Calculated properties

Crystal; Space group; Case; Functional; Remark; Result; expt.
ordered Mg0.5Hg0.5S; P3m1; -; LDA; -; average volume per atom 23.3 Å³ per atom; -
CdAs2PbO6; R3; -; HSE; -; average volume per atom 17.0 Å³ per atom; -
rhombohedral bismuth ferrite; R3c; -; MACE-MPA-0 (machine-learned potential); without LO-TO splitting; maximum zone-center phonon frequency (no LO-TO splitting) 558 1/cm; highest zone-centre phonon = 525 cm⁻¹ (rhombohedral R3c, bulk sample, E mode, Raman spectroscopy)
Heusler NbCo2Al; Fm-3m; -; HSE; -; magnetization M 0.51 Bohr magnetons per atom; saturation moment per atom = 0.338 μB (at 4.2 or 5 K)
Ba1 S3 Si1; C2/m; -; r²SCAN; -; average first-shell bond length around the S site 2.124 angstrom; -
perovskite gadolinium scandate; -; under uniaxial strain of -3% in the [001] direction, other dimensions fixed; GGA-PBEsol; doubtful; strain energy per atom 10.19 meV/atom; -
ordered Mg0.75Cd0.25; Pm-3m; -; r²SCAN; -; "λ 0.332; electronic MFP λe (T = 300 K) 18.49 nm"; -
TaSe2 (tantalum diselenide); R-3m; +3% biaxial strain parallel to (0001); optB88-vdW; without LO-TO splitting; maximum zone-center phonon frequency (no LO-TO splitting) 242 1/cm; -